DFT results

crystal & symmetry & functional & result \\
\hline
Cs4CdF6 & R-3c & r2SCAN & cesium 5p occupation number per atom 5.9; band center ε_5p − E$_{VBM}$ of occupied Cs states -5.34 eV; cadmium 4d occupation number per atom 10; band center ε_4d − E$_{VBM}$ of occupied Cd states -4.75 eV; fluorine 2p occupation number per atom 5.8; band center ε_2p − E$_{VBM}$ of occupied F states -0.91 eV \\
CuPdY & Cmcm, No. 63 & r2SCAN & mean Bader basin volume V$_{Bader}$ of Y 15.5 Å3; mean Bader basin volume V$_{Bader}$ of Pd 23.6 Å3; mean Bader basin volume V$_{Bader}$ of Cu 16.7 Å3 \\
K2CdSnCl6 & R3 & r2SCAN+rVV10 & tin 5p occupation number per atom 1.3; chlorine 3p occupation number per atom 5.6; band center ε_3p − E$_{VBM}$ of occupied Cl states -2.62 eV \\
Mg5Ag3In & P63/mcm & r2SCAN & mean Bader basin volume V$_{Bader}$ of Mg 7.1 Å3; mean Bader basin volume V$_{Bader}$ of Ag 38.1 Å3; mean Bader basin volume V$_{Bader}$ of In 26.9 Å3 \\
Al$_{3}$Ru & Cmcm, No. 63 & r2SCAN & average net Bader charge per Ru atom -4.16 e; average net Bader charge per Al atom 1.39 e \\
OsBa$_{2}$H$_{6}$ & Fm-3m, No. 225 & GW (G₀W₀@r2SCAN) & computed bandgap energy 3.49 eV \\
C$_{14}$H$_{24}$N$_{2}$O$_{16}$S$_{2}$ & P-1, No. 2 & r2SCAN+rVV10 & computed bandgap energy 3.38 eV \\
Fr4TlBr5 & I4 & r2SCAN+rVV10 & thallium 6s occupation number per atom 2.0; band center ε_6s − E$_{VBM}$ of occupied Tl states -3.33 eV; thallium 6p occupation number per atom 0.8; bromine 4p occupation number per atom 5.7; band center ε_4p − E$_{VBM}$ of occupied Br states -0.95 eV \\